DFT results

* gas-phase dissociation MoMeF4 → MoMeF3 + F: PBE0-D3(BJ)//ωB97X-D3(BJ) (remark: not checked against measurements) bond dissociation energy at 0 K 4.00 eV